Simulation summary

Calculations on NiIrHfSi3 (R3m, rhombohedral) with r²SCAN yield a calculated bandgap energy of 0.00 eV.

With r²SCAN, we obtain for SnAlAg2Co4 (P4/mmm, tetragonal) (1/1 superlattice) (remark: doubtful: it relaxed to a cell whose proportions differ from the given one's by over 8%) a magnetic moment per atom of 0.72 μB per atom.

With PBEsol, we obtain for DyGdH6 (P-6m2, hexagonal) (1/1 superlattice) a volume per atom of 9.4 Å3/atom.

With r²SCAN, we obtain for Fe3Mn (P4/mmm, tetragonal) a magnetic moment per atom of 1.90 μB per atom.